Q: What does r2SCAN give for Li₃Pd(100) surface (No. 225) (terminated by LiPd over 2 Li and, on the other side, terminated by 2 Li over LiPd)?
A: The mean specific surface energy is 0.75 J m⁻² and the mean direction-averaged surface stress (tensile positive) is 0.9 N/m.

Q: What does r2SCAN give for a neutral S vacancy in Rh3In2S2 (R-3m) (S-rich)?
A: The formation enthalpy is 2.79 eV.